Calculated properties

DD-PBE0 on HSE06 geometries gives the Sc–Si complex (ScHf–SiHf) in ferroelectric orthorhombic HfO2 (charge 0, spin 1/2, about C1 symmetry, nucleus: Sc with 7 O at 2.03 to 2.57 Å, part of the defect, 2.57 Å from the atom with the most spin) (remark: transition-metal guests' couplings missed their lab check; a lower, rearranged state exists; the electron may be partly the host's own) an a_iso(⁴⁵Sc) of -0.93 MHz and a ⁴⁵Sc dipolar hyperfine coupling constant T (A∥ = a_iso + 2T) of 1.00 MHz.